r2SCAN run on Si3C in Imm2, neutral C vacancy, 40-atom cell finished: average outward movement of the atoms coordinating the defect site = -0.182 angstrom, maximum change in position of a host atom = 1.242 angstrom
r2SCAN run on IrRhAl2 in P4/mmm, tetragonal, point defect V(Ir)^0, 32 atoms per supercell finished: average outward movement of the atoms coordinating the defect site = -0.121 angstrom, maximum change in position of a host atom = 0.121 angstrom
PBEsol run on ZrSi2-type hafnium disilicide, point defect V(Hf)^0, 30 atoms per supercell finished: average outward movement of the atoms coordinating the defect site = -0.126 angstrom, maximum change in position of a host atom = 0.216 angstrom
PBEsol run on MgCdZnO3 in P3m1, trigonal, point defect V(O)^0 (next to 3 Cd and 3 Zn), 24 atoms per supercell finished: average outward movement of the atoms coordinating the defect site = -0.041 angstrom, maximum change in position of a host atom = 0.153 angstrom
LDA run on ordered Ge0.5Si0.5O2 in P21, monoclinic, point defect Ge(Si)^0, 24 atoms per supercell finished: average outward movement of the atoms coordinating the defect site = 0.119 angstrom, maximum change in position of a host atom = 0.150 angstrom
PBEsol run on In3AsSb2 in P3m1, trigonal, point defect V(Sb)^0 (site 2 of 2), 24 atoms per supercell finished: average outward movement of the atoms coordinating the defect site = -0.246 angstrom, maximum change in position of a host atom = 0.453 angstrom
LDA run on InGa2As2Sb in P3m1, neutral Ga-on-In antisite, 24-atom cell finished: average outward movement of the atoms coordinating the defect site = -0.125 angstrom, maximum change in position of a host atom = 0.143 angstrom
r2SCAN run on C15 yttrium dialuminide, point defect V(Y)^0, 48 atoms per supercell finished: average outward movement of the atoms coordinating the defect site = -0.014 angstrom, maximum change in position of a host atom = 0.218 angstrom
rev-vdW-DF2 run on Hf2ZrS3Se3 in P3m1, trigonal, point defect V(Hf)^0 (next to 6 S), 36 atoms per supercell finished: average outward movement of the atoms coordinating the defect site = 0.009 angstrom, maximum change in position of a host atom = 0.096 angstrom
PBEsol run on ScInO3 in P63/mmc, hexagonal, point defect V(O)^0 (3-fold site), 30 atoms per supercell finished: average outward movement of the atoms coordinating the defect site = -0.003 angstrom, maximum change in position of a host atom = 0.037 angstrom
PBE run on Mg2Mn2N in P4/mmm, tetragonal, point defect V(Mg)^0, 30 atoms per supercell (remark: not the ground state; doubtful) finished: average outward movement of the atoms coordinating the defect site = -0.200 angstrom, maximum change in position of a host atom = 0.441 angstrom
PBEsol run on K2TaNbO6 in Pm, monoclinic, point defect V(O)^0 (site 1 of 5), 30 atoms per supercell finished: average outward movement of the atoms coordinating the defect site = 0.070 angstrom, maximum change in position of a host atom = 0.118 angstrom
r2SCAN run on YInO3 (yttrium indium oxide) in R32, rhombohedral, point defect V(Y)^0, 30 atoms per supercell finished: average outward movement of the atoms coordinating the defect site = 0.148 angstrom, maximum change in position of a host atom = 0.297 angstrom
PBE run on GeSi3 in R-3m, neutral Si vacancy (next to 4 Si), 32-atom cell finished: average outward movement of the atoms coordinating the defect site = -0.097 angstrom, maximum change in position of a host atom = 0.451 angstrom
PBEsol run on ordered TiGe0.5Si1.5 in C222, orthorhombic, point defect Ge(Ti)^0 (site 1 of 3), 24 atoms per supercell finished: average outward movement of the atoms coordinating the defect site = 0.097 angstrom, maximum change in position of a host atom = 0.131 angstrom
PBEsol run on NaLiNb2O6 in R3, rhombohedral, point defect V(Na)^0, 40 atoms per supercell finished: average outward movement of the atoms coordinating the defect site = 0.065 angstrom, maximum change in position of a host atom = 0.083 angstrom
r2SCAN run on 2H-Si0.5Ge0.5, point defect V(Ge)^0, 36 atoms per supercell finished: average outward movement of the atoms coordinating the defect site = -0.190 angstrom, maximum change in position of a host atom = 0.264 angstrom
PBE run on Co4GeSi3 in R3, neutral Co vacancy (next to 6 Co, 1 Ge and 6 Si), 32-atom cell finished: average outward movement of the atoms coordinating the defect site = -0.032 angstrom, maximum change in position of a host atom = 0.122 angstrom
PBE run on Ta2NbVN4 in Cm, monoclinic, neutral antisite vanadium on the Ta sublattice (site 1 of 2), 24 atoms per supercell finished: average outward movement of the atoms coordinating the defect site = -0.022 angstrom, maximum change in position of a host atom = 0.036 angstrom
LDA run on WMoGeSi3 in P4mm, tetragonal, point defect V(Si)^0 (next to 1 Ge, 1 Mo, 4 Si and 4 W), 24 atoms per supercell finished: average outward movement of the atoms coordinating the defect site = -0.033 angstrom, maximum change in position of a host atom = 0.178 angstrom
PBE run on PtFe in C2/m, monoclinic, point defect V(Fe)^0, 32 atoms per supercell finished: average outward movement of the atoms coordinating the defect site = -0.008 angstrom, maximum change in position of a host atom = 0.032 angstrom
PBEsol run on ordered Sn0.5Ge0.25Si0.25 in P-4m2, tetragonal, point defect V(Ge)^0, +0.5% biaxial strain in the (001) plane, 32-atom supercell finished: average outward movement of the atoms coordinating the defect site = -0.361 angstrom, maximum change in position of a host atom = 0.449 angstrom
PBEsol run on Y3Sc5N8 in Pmm2, orthorhombic, point defect Sc(Y)^0 (site 1 of 2), 32 atoms per supercell finished: average outward movement of the atoms coordinating the defect site = -0.065 angstrom, maximum change in position of a host atom = 0.070 angstrom
PBEsol run on Ta2NbN3 in P-6, hexagonal, point defect V(Nb)^0, 36 atoms per supercell finished: average outward movement of the atoms coordinating the defect site = 0.056 angstrom, maximum change in position of a host atom = 0.090 angstrom
PBE+D3(BJ) run on InGa3Se2S2 in P3m1, neutral In vacancy, 32-atom cell finished: average outward movement of the atoms coordinating the defect site = -0.377 angstrom, maximum change in position of a host atom = 1.640 angstrom
PBEsol run on HfTaNbN3 in P21/m, monoclinic, point defect V(Ta)^0, 24 atoms per supercell finished: average outward movement of the atoms coordinating the defect site = 0.070 angstrom, maximum change in position of a host atom = 0.252 angstrom
PBE run on Mg2SnSiN4 in I-4, tetragonal, point defect V(Mg)^0 (site 2 of 2), 40 atoms per supercell finished: average outward movement of the atoms coordinating the defect site = 0.212 angstrom, maximum change in position of a host atom = 0.213 angstrom
PBE run on rock-salt niobium(IV) carbide in Fm-3m, cubic, point defect V(Nb)^0, 32 atoms per supercell finished: average outward movement of the atoms coordinating the defect site = 0.015 angstrom, maximum change in position of a host atom = 0.061 angstrom
rev-vdW-DF2 run on WMoSTe3 in P3m1, trigonal, point defect V(S)^0, 24 atoms per supercell finished: average outward movement of the atoms coordinating the defect site = 0.020 angstrom, maximum change in position of a host atom = 0.117 angstrom
PBEsol run on HfZrO4 in P-4m2, neutral Zr vacancy, 24-atom cell finished: average outward movement of the atoms coordinating the defect site = 0.058 angstrom, maximum change in position of a host atom = 0.280 angstrom
PBE run on Co2PtPd in Cmmm, neutral Pd-on-Pt antisite, 32-atom cell finished: average outward movement of the atoms coordinating the defect site = 0.002 angstrom, maximum change in position of a host atom = 0.011 angstrom
r2SCAN+rVV10 run on GeBi4Te7 in P-3m1, neutral Te vacancy (site 1 of 4), 36-atom cell finished: average outward movement of the atoms coordinating the defect site = -0.190 angstrom, maximum change in position of a host atom = 0.194 angstrom